First-principles data

When TlCrO2Cl2 (Pmm2) (spins alternating (010) planes) is calculated with HSE06, the net moment is 0.00 μB/atom.
When trigonal Ta₃Nb₂CrC₆ (P3m1) is calculated with LDA, the net moment is 0.12 μB/atom.